Computed values

Crystal	Symmetry	Theory	Remark	Surface energy per unit area [J m⁻²]
kesterite copper cadmium tin sulphide (112) surface	-	DFT (r2SCAN)	may be polar	0.50
orthorhombic Ga4PtCa (010) surface	Cmcm, orthorhombic	r2SCAN+rVV10	-	1.23